Calculated properties

WC run on ReO3-type calcium hexafluorozirconate finished: calculated VBM–CBM gap = 7.02 eV
PET-MAD-S 1.6 (machine-learned potential) run on Ba2AuCuAs2 [P-6m2] finished: bulk modulus B = 54 GPa
DFT-PBEsol run on V12GeAs3 [Fm-3, #202] finished: ΔEf = -0.48 eV atom⁻¹
DFT (r2SCAN) run on DyCo2Si2 [I4/mmm, #139] finished: density of states N(E) averaged over approximately EF ± 0.4 eV = 0.684 states/eV per atom, electron spin polarization in an energy window around EF = -23.26 %, largest local spin magnetic moment μ_spin = 4.878 μB
BEEF-vdW run on VMo2 [I4/mmm, #139], point defect Vac_Mo⁰, 27-atom host supercell finished: density of states N(E) averaged over approximately EF ± 0.4 eV = 0.792 states/eV per atom
DFT (LDA) run on V8O19N [P1] (remark: doubtful) finished: calculated largest energy gap near the Fermi level = 1.000 eV
mTASK run on Mg4Ag2InGaS8 [Amm2, #38] finished: me* = 0.34 mₑ
DFT (r2SCAN) run on ScHfZr2 [P4/mmm, #123], point defect Sc_Hf⁰, 32 atoms per supercell, pure elements as reference finished: defect formation energy = -0.18 eV
hybrid DFT (HSE06) run on PtSbTe [P213, #198], (001)-oriented surface, t_film = 13.1 Å finished: calculated VBM–CBM gap = 0.00 eV
DFT (r2SCAN) run on L12 Ni3Ge, point defect As_Ge, As doping level: 12.5% (remark: doubtful: the average over energy may be far from the value at the Fermi level itself, and can even change the other way) finished: density of states N(E) averaged over approximately EF ± 0.4 eV = 0.623 states/eV per atom
optB88-vdW run on Ba4SeTe3 [Pmmm], Bi substituting for Te (site 2 of 2), 1 in 12 finished: net spin magnetization integrated over the cell = 1 μB, largest local spin magnetic moment μ_spin = 0.529 μB
DFT (r2SCAN) run on Zr8Al2C3N3 [P-3m1, #164], point defect V_N⁰ (site 1 of 2), 48 atoms per supercell, pure elements as reference finished: defect formation energy = 3.65 eV
r²SCAN+SOC run on Sc3ZrGa12 [P4/mmm, #123], point defect Cd_Sc (site 2 of 2), 1 of 6 replaced (remark: doubtful: it includes the strain energy of another functional's geometry) finished: ΔE_sub = 3.13 eV
mBEEF run on La8As4PSe3 [R-3m, #166], point defect Sr_La (next to 3 As and 3 Se), 1 of 16 replaced finished: density of states N(E) averaged over approximately EF ± 0.4 eV = 0.346 states/eV per atom
hybrid DFT (HSE06) run on Ni5SiSe2, sheet finished: calculated highest occupied to lowest unoccupied eigenvalue gap = 0.000 eV
DFT (r2SCAN) run on LaAlGeO5 [C2/c, #15] finished: a = 6.677 Å, unit-cell parameter b = 8.910 Å, unit-cell edge length c = 6.892 Å
HISS run on HfSnS4, sheet finished: calculated largest energy gap near the Fermi level = 2.408 eV, calculated highest occupied to lowest unoccupied eigenvalue gap = 2.408 eV
hybrid DFT (HSE06) run on In6GaP7 [Imm2, #44], point defect V_P⁰ (site 1 of 4), 28-atom host supercell (remark: doubtful) finished: calculated largest energy gap near the Fermi level = 0.891 eV
AM05 run on Rh2PtSn [P4/mmm, #123] finished: density of states N(E) averaged over approximately EF ± 0.4 eV = 0.872 states/eV per atom
hybrid DFT (HSE06) run on Rb2PdH4 [I4/mmm, #139] finished: ΔEf = -0.35 eV atom⁻¹
DFT-PBEsol run on Cs2VCl4Br2 [I4/mmm, #139] finished: magnetization M = 0.11 μ_B/atom
DD-r²SCANH run on TaPO5 [P4/nmm, #129] finished: calculated VBM–CBM gap = 6.48 eV
WC run on TiV2MoO6 [R3, #146] (remark: doubtful) finished: largest local spin magnetic moment μ_spin = 1.638 μB
PET-OMAD-S (machine-learned potential) run on Cd5Zn3S8 [P3m1, #156], point defect V_Zn⁰ (site 3 of 3), 48 atoms per supercell, pure elements as reference finished: defect formation energy = 3.85 eV
hybrid DFT (HSE06) run on RbMnI3 [P-1, #2], point defect Li_i⁰, 30-atom host supercell finished: calculated largest energy gap near the Fermi level = 2.321 eV, calculated highest occupied to lowest unoccupied eigenvalue gap = 0.845 eV, net spin magnetization integrated over the cell = 1 μB, largest local spin magnetic moment μ_spin = 4.527 μB
DFT-PBEsol run on ScMo5 [Cmmm, #65], point defect V_Sc⁰, 36-atom host supercell finished: density of states N(E) averaged over approximately EF ± 0.4 eV = 0.761 states/eV per atom
OFR2 run on V4Co3Os [Im-3m, #229] finished: density of states N(E) averaged over approximately EF ± 0.4 eV = 0.830 states/eV per atom, electron spin polarization in an energy window around EF = 57.93 %, largest local spin magnetic moment μ_spin = 1.323 μB
mBJ run on Pb8SeSTe6 [P-1, #2] (remark: doubtful) finished: me* = 0.18 mₑ
vdW-DF3-opt2 run on HfNb2C2 [C2/m, #12], point defect Y_Hf, 1 of 7 replaced finished: density of states N(E) averaged over approximately EF ± 0.4 eV = 0.365 states/eV per atom
HISS run on Sn2Ge3C [Imm2, #44], (100)-oriented surface, t_film = 7.8 Å finished: ionization energy = 4.81 eV
hybrid DFT (HSE06) run on YRh2As2 [P4/nmm, #129], (100)-oriented surface, t_film = 8.3 Å (remark: doubtful: it includes the strain energy of another functional's geometry) finished: surface formation energy = 1.02 J m-2
hybrid DFT (HSE06) run on YGaI4 [C2/m, #12], sheet, 2L (remark: doubtful: the result may have an error that comes from the set-up or the analysis) finished: me* = 0.64 mₑ